Simulation summary

* Ge$_{4}$Se$_{3}$S [No. 2], La replacing Ge, at the 2i position of the ordered alloy, a site surrounded by 1 S and 2 Se atoms at 2.53 Å on average: DFT-HSE06 distance between La and its nearest neighbor S in the +1 charge state 2.93 angstrom, lanthanum displacement from the lattice site in the +1 charge state 0.65 angstrom